DFT results

| Crystal | Space group | System | Method | Remark | Result |
|---|---|---|---|---|---|
| aluminium (Al) | Fm-3m | Mn_Al-N_i pair, supercell, N_sites = 108 | r²SCAN | not checked against measurements; may not be converged with the k-mesh | binding energy of the lowest-energy configuration found (positive = attractive) 0.057 eV |
| one rhenium atom on an unsupported 1H-WSe2 monolayer with a pair of selenium vacancies stacked directly above one another in the two faces | - | - | rev-vdW-DF2 on r²SCAN+rVV10 geometries | the same calculation in r2SCAN+rVV10 missed its lab check; a second code binds it more weakly | binding energy at the global-minimum site with respect to the free atom, positive if bound 4.68 eV; transition-state energy relative to the isolated atom, for passage through the sheet -3.41 eV |
| Na adatom on monolayer 1H-MoS2 (free-standing, one S vacancy in the upper face) under 4% biaxial tension | - | - | rev-vdW-DF2 on r²SCAN+rVV10 geometries | the same calculation in r2SCAN+rVV10 missed its lab check | binding energy at the global-minimum site with respect to the free atom, positive if bound 2.37 eV; transition-state energy relative to the isolated atom, for passage through the sheet 2.54 eV; ΔE_min (ref. adatom on pristine sheet) -0.58 eV; energy at the through-sheet saddle point with respect to an adatom on the defect-free sheet 4.33 eV |
| one Pd atom on a substrate-free 1H-MoTe2 single layer with an isolated Te vacancy in the upper atomic plane of Te | - | - | r²SCAN+rVV10 | this method missed its lab check | binding energy at the global-minimum site with respect to the free atom, positive if bound 4.77 eV; transition-state energy relative to the isolated atom, for passage through the sheet -1.49 eV; relative energy of the deepest site (zero: Pd atom in its bulk) -0.33 eV; ETS for penetration vs. bulk Pd 2.95 eV; ΔE_min (ref. adatom on pristine sheet) -1.90 eV; energy at the through-sheet saddle point with respect to an adatom on the defect-free sheet 1.39 eV |